DFT results

monoclinic Ru₄NiAl₂Ge₃ (Cm)
functional: HSE06
ΔHf: -0.57 eV per atom

RuIr2Co9 (P-6m2)
functional: MACE-MPA-0 (machine-learned potential)
ΔHf: 0.07 eV per atom

orthorhombic Nb₃VMo₂Si₄ (Amm2)
functional: r2SCAN-L
remark: doubtful: it includes the strain energy of another functional's geometry
ΔHf: -0.47 eV per atom

Ga3B4P7 (I-4m2)
functional: LDA
remark: doubtful: it includes the strain energy of another functional's geometry
ΔHf: -0.22 eV per atom

monoclinic Fe₅Co₃NiPd (Cm)
functional: PBEsol
ΔHf: 0.05 eV per atom

tetragonal SrMg₆In₂ (P4/mmm)
functional: r2SCAN
ΔHf: -0.20 eV per atom

tetragonal TiIr₂In (P4/mmm)
functional: r2SCAN+rVV10
ΔHf: -0.64 eV per atom

trigonal LaSnSbO₆ (P3̄1m)
functional: WC
remark: doubtful: it includes the strain energy of another functional's geometry
ΔHf: -2.08 eV per atom

monoclinic Ca₂LaInS₄ (P2/m)
functional: HSE06
ΔHf: -1.85 eV per atom

orthorhombic Ce₂Ni₂Sn (Immm)
functional: PET-OMat-S (machine-learned potential)
ΔHf: -0.52 eV per atom

rhombohedral Fe₃Ir (R3̄m)
functional: r2SCAN
remark: doubtful: it includes the strain energy of another functional's geometry
ΔHf: -0.09 eV per atom

Hf2RuSi2 (C2/m)
functional: HSE06
remark: doubtful: it includes the strain energy of another functional's geometry
ΔHf: -0.99 eV per atom

hexagonal LaNi₃Si₂ (P6₃/mmc)
functional: PBEsol
ΔHf: -0.73 eV per atom

orthorhombic HfTiPt₃Ni₃ (Fmmm)
functional: PBEsol
ΔHf: -0.79 eV per atom

monoclinic Ba₂Sr₂Au₄AsP₃ (C2)
functional: PET-MAD-S 1.6 (machine-learned potential)
ΔHf: -0.97 eV per atom

tetragonal Ru₂CoAl₃ (P4/mmm)
functional: PBEsol
ΔHf: -0.62 eV per atom